Within sX-LDA, Mg2CdHgSe4 (Cm) (remark: doubtful: it includes the strain energy of another functional's geometry) is found to have a MgCdSe<sub>2</sub>–MgHgSe<sub>2</sub> mixing energy (Cm endmembers as reference) of 0.230 meV atom⁻¹.